Crystal  Symmetry  System  Theory  Remark  Result
Ba2H3I  P-3m1  Sr substituting for Ba, 25% Sr  r2SCAN50  -  calculated widest gap near the Fermi level 5.502 eV; calculated gap between filled and empty levels 5.502 eV
Ta4FePt  P4/mcc  (101) surface, 3.9 Å slab  PET-OMat-S (machine-learned potential)  -  surface energy 2.44 J/m²
SrPdSi3  I4mm  -  HSE  -  density of states within about 0.2 eV of the Fermi level 0.290 states/eV per atom
lakargiite (calcium zirconate)  -  Cd_Zr, site fraction 1/8  r²SCAN  -  net spin moment of the cell 2 μB; largest spin moment on one atom 0.260 μB
Ni3Ag6InSb  Cm  -  GGA-PBEsol  doubtful: the cell and its end members may not have kept one structure  energy of mixing from Ni3Ag6In2 and Ni3Ag6Sb2 in the C2/m structure -1.207 meV/atom
Li2CaBr4  C2/m  (110) surface, 16.2 Å film  TASK  -  calculated smallest direct gap 6.541 eV
Cd2STe  P3m1  -  MS2  -  calculated widest gap near the Fermi level 0.301 eV; calculated gap between filled and empty levels 0.301 eV
cubic calcium metasilicate perovskite  Pm-3m  Ag_Ca, site fraction 1/8  rev-vdW-DF2  -  calculated widest gap near the Fermi level 3.703 eV; calculated gap between filled and empty levels 0.000 eV
CsNaCd2Sb2  P-3m1  (11-20) surface, 7.3 Å slab  r2SCAN+D3(BJ)-ATM  -  surface energy 0.46 J/m²
Sc2CrC2  C2/m  (001) surface, 22.0 Å slab  GGA-PBEsol  -  density of states within about 0.2 eV of the Fermi level 0.624 states/eV per atom
BaAgF6  C2/m  (010) surface, 7.7 Å slab  r2SCAN+D3(BJ)  -  work function 7.97 eV
HfW2TiO8  Cmm2  H_O (site 1 of 4), 6.25% H doping  r²SCAN  -  lattice constant a 6.815 Å; lattice constant b 6.863 Å; lattice constant c 5.832 Å; mean distance from the doped site to its 3 nearest neighbours 2.008 Å; change in volume per atom -0.432 %
strontium peroxide  Immm  (110) surface, 9.1 Å slab  r²SCAN  -  electron affinity 1.22 eV
TaSn2  P3_212  Ge_Sn, site fraction 1/18  GGA-PBEsol  -  density of states within about 0.4 eV of the Fermi level 0.416 states/eV per atom
Ta5Al  P2/m  -  GGA-PBEsol  -  density of states within about 0.4 eV of the Fermi level 0.932 states/eV per atom
Ca3HfPd4  P4/mmm  Zr_Hf, site fraction 1/4  GGA-PBEsol  -  substitution energy 0.04 eV